DFT results

Crystal, System, Theory, Remark, "Impurity segregation energy from substitutional solution in bulk molybdenum, energetically most favourable site (negative if bound) [eV]"
Mo Σ7 (321)[-111] symmetric tilt GB (bcc) containing Rh, 1 solute atom per 0.93 nm², DFT-r2SCAN, this method missed its lab check, -1.22